Calculated properties

formula & symmetry & functional & enthalpy of formation [eV atom⁻¹] \\
\hline
CaW3O9 & P21/m & r²SCAN & -2.52 \\
K3HP2O6F2 & Cc & r²SCAN & -2.45 \\